Computed values

r²SCAN+U gives rutile MoO2 [P42/mnm, tetragonal] a volumetric mass density of 6.13 g/cm^3, a decomposition energy ΔEd (compound minus competing phases) of -94 meV atom⁻¹ and a total density of states (TDOS) at EF of 0.10 per eV per atom. Experiment gives MoO2 (distorted rutile, P21/c) a density of 6.47 g/cm³. r2SCAN meta-GGA gives Sc6ZrN7 [I4/mmm] a volumetric mass density of 4.75 g/cm^3, a decomposition energy ΔEd (compound minus competing phases) of 11 meV atom⁻¹, an energy of cohesion of 6.70 eV atom⁻¹ and a total density of states (TDOS) at EF of 0.11 per eV per atom. r2SCAN meta-GGA gives Zn2SnAs2Se [I-4m2, tetragonal] a volumetric mass density of 5.41 g/cm^3, a decomposition energy ΔEd (compound minus competing phases) of 10 meV atom⁻¹ and an energy of cohesion of 2.86 eV atom⁻¹. r2SCAN meta-GGA predicts that Y2Mg3Ru [P4/mmm, tetragonal] has a volumetric mass density of 4.11 g/cm^3, a decomposition energy ΔEd (compound minus competing phases) of 2 meV atom⁻¹, an energy of cohesion of 3.49 eV atom⁻¹ and a total density of states (TDOS) at EF of 0.44 per eV per atom. optB86b-vdW gives ordered ZnGa0.5Al1.5 [P-3m1, trigonal] a volumetric mass density of 4.82 g/cm^3, a decomposition energy ΔEd (compound minus competing phases) of 29 meV atom⁻¹ and a total density of states (TDOS) at EF of 0.38 per eV per atom. r²SCAN+rVV10 gives PbHg2Te4 [I-4] a volumetric mass density of 7.57 g/cm^3, a decomposition energy ΔEd (compound minus competing phases) of 126 meV atom⁻¹, an energy of cohesion of 2.19 eV atom⁻¹ and a total density of states (TDOS) at EF of 0.03 per eV per atom. r2SCAN meta-GGA gives HfTi2TaN4 [P-3m1] (no spin) a volumetric mass density of 10.31 g/cm^3, an energy of cohesion of 7.08 eV atom⁻¹ and a total density of states (TDOS) at EF of 0.254 per eV per atom. r²SCAN+D4 predicts that HgS [Pnma, orthorhombic] has a volumetric mass density of 7.75 g/cm^3 and a decomposition energy ΔEd (compound minus competing phases) of 23 meV atom⁻¹. In experiments on HgS (phase not stated), the density is 8.1 g/cm³ (given as specific gravity). r2SCAN meta-GGA predicts that FePd2Cu [P4/mmm, tetragonal] has a volumetric mass density of 10.19 g/cm^3, a decomposition energy ΔEd (compound minus competing phases) of 23 meV atom⁻¹, an energy of cohesion of 4.33 eV atom⁻¹ and a total density of states (TDOS) at EF of 0.52 per eV per atom. r²SCAN+rVV10 predicts that Na3Cu3SeS2 [Cmcm, orthorhombic] has a volumetric mass density of 3.40 g/cm^3, a decomposition energy ΔEd (compound minus competing phases) of 109 meV atom⁻¹ and an energy of cohesion of 3.42 eV atom⁻¹. r²SCAN+rVV10 predicts that Nb2MoSb3Te4 [I-42m] has a volumetric mass density of 8.26 g/cm^3 and an energy of cohesion of 4.10 eV atom⁻¹. r2SCAN meta-GGA gives LuZrCdTl5 [P4/mmm, tetragonal] a volumetric mass density of 11.94 g/cm^3, a decomposition energy ΔEd (compound minus competing phases) of 40 meV atom⁻¹, an energy of cohesion of 2.79 eV atom⁻¹ and a total density of states (TDOS) at EF of 0.39 per eV per atom.